Calculated properties

## orthorhombic Eu2BiS4 in No. 62
r2SCAN meta-GGA results
europium 5d density of states at the Fermi energy per eV per europium atom: 0.072
europium 4f density of states at the Fermi energy per eV per europium atom: 3.45
bismuth 6s density of states at the Fermi energy per eV per bismuth atom: 0.030
bismuth 6p density of states at the Fermi energy per eV per bismuth atom: 0.035
sulfur 3p density of states at the Fermi energy per eV per sulfur atom: 0.19

## orthorhombic ScRhZn2 in No. 59
r2SCAN meta-GGA results
elastic constant C44: 36.8 GPa
elastic constant C55: 29.6 GPa
elastic constant C66: 22.8 GPa

## CrCo6Ga5 in Cmmm
r2SCAN meta-GGA results
bulk modulus K: 183 GPa

## La2RhGa8 in P4/mmm
r2SCAN meta-GGA results
n(Ga 4s) per atom summed over filled states: 1.1
gallium 4s band centre (filled states only, Fermi level at zero): -5.95 eV
n(Ga 4p) per atom summed over filled states: 1.8
gallium 4p band centre (filled states only, Fermi level at zero): -3.06 eV

## orthorhombic Bi2O2(BO3) in No. 36
r2SCAN meta-GGA results
electric field gradient Vzz at Bi: -19.0 ×10²¹ V/m²
EFG asymmetry (Bi): 0.74
absolute value of the nuclear quadrupole coupling constant of bismuth: 194 MHz
maximum bismuth nuclear quadrupole resonance (NQR) frequency: 30.8 MHz
electric field gradient Vzz at B: 3.15 ×10²¹ V/m²
EFG asymmetry (B): 0.07

## orthorhombic K4TlF5 in No. 71
r2SCAN meta-GGA results
n(K 3p) per atom summed over filled states: 6.0
centroid of the occupied K 3p PDOS (E_VBM = 0): -11.74 eV
n(Tl 6s) per atom summed over filled states: 1.8
centroid of the occupied Tl 6s PDOS (E_VBM = 0): -3.02 eV
n(Tl 6p) per atom summed over filled states: 0.5
centroid of the occupied Tl 6p PDOS (E_VBM = 0): -2.99 eV

## Cu3PSe2S2 in Pmn21
HSE06 hybrid DFT results
calculated lowest direct bandgap: 1.58 eV
calculated Eg (with SOC): 1.57 eV

## ScPdSi in Pnma
r2SCAN meta-GGA results
C_abs/V of a small sphere in water (400–700 nm): 17 μm²/μm³
C_abs/V of a small sphere in water (700–1350 nm): 6.1 μm²/μm³

## triclinic C5H11IN2OS in No. 2
r²SCAN+rVV10 results
bandgap pressure coefficient αP: 1.6 meV/GPa
calculated band-gap deformation potential dE_g/d ln V: -0.02 eV
calculated dE_g^dir/d ln V: -0.02 eV
B: 10.9 GPa

## Rh2PdIn3 in P4/mmm
r2SCAN meta-GGA results
free-carrier plasma energy without interband screening: 5.16 eV
minimum Drude plasma frequency over polarization directions: 4.68 eV
lowest-energy plasmon: 11.80 eV
quasi-static Q_LSPR (−ε1/ε2) at 633 nm: 0.20
fraction of incident sunlight absorbed by an opaque specimen: 41 %
fraction of daylight transmitted by a 10-nm-thick film: 40 %

## monoclinic Ba3Zn2As4 in No. 12
r²SCAN+rVV10 results
bulk modulus K: 47 GPa

## KLa2CuSe4 in Cmcm
r²SCAN+rVV10 results
calculated lowest direct bandgap: 1.25 eV

## tetragonal RbAcF4 in No. 123
r²SCAN shifted to the HSE06 gap results
RI (long-wavelength limit): 1.48
optical dielectric constant: 2.20
real refractive index (589 nm): 1.49
birefringence in the long-wavelength limit: 0.008
birefringence at a wavelength of 589 nm: 0.008
Abbe number Vd: 98

## monoclinic Sr2ZnPoO6 in No. 12
r2SCAN meta-GGA results
n(Zn 3d) per atom summed over filled states: 9.9
centroid of the occupied Zn 3d PDOS (E_VBM = 0): -4.34 eV
n(Po 6p) per atom summed over filled states: 1.3
centroid of the occupied Po 6p PDOS (E_VBM = 0): -4.69 eV
n(O 2p) per atom summed over filled states: 5.2
centroid of the occupied O 2p PDOS (E_VBM = 0): -1.86 eV

## tetragonal Pt4Cu3Sb in No. 139
r2SCAN meta-GGA results
Re εr at 633 nm wavelength: -2.7
dielectric loss factor ε″ at 633 nm wavelength: 21

## monoclinic Te in No. 12
r²SCAN+rVV10 results
ΔHf: 0.06 eV atom⁻¹
observed: Te (amorphous): formation enthalpy 2.7 kcal/mol (298 K)